Within r²SCAN on HSE06 geometries, In on Hf's site next to S on O's site in monoclinic HfO2 (P21/c) (charge 0, spin 1/2, on the O site with 3 Hf at a mean 2.08 Å, about C1 symmetry, nucleus: Hf with 6 O at 2.04 to 2.22 Å and 1 S at 2.84 Å, 2.84 Å from the atom with the most spin) (remark: this charge is never the stable one; the isotropic part lacks core polarization) is found to have a ¹⁷⁷Hf Fermi contact hyperfine interaction of 8.97 MHz and a ¹⁷⁷Hf anisotropic hyperfine parameter b (A∥ = a + 2b) of 3.63 MHz.